First-principles data

Crystal; Space group; Method; Density [g/cm3]; Mean nearest-neighbour (NN) spacing [Å]; a [Å]; Lattice parameter b [Å]; c [Å]; Average distance between In and its 6 nearest neighbours [Å]
Co2 In1 Ni2 Sb2 Sn1; Pmm2; r2SCAN; 8.762; 2.546; 3.888; 5.152; 6.739; 2.607